DFT results

Calculations on Ba2BiTaO6 in R-3 with r2SCAN meta-GGA (remark: without LO-TO splitting) yield a highest zone-center phonon frequency of 775 cm-1.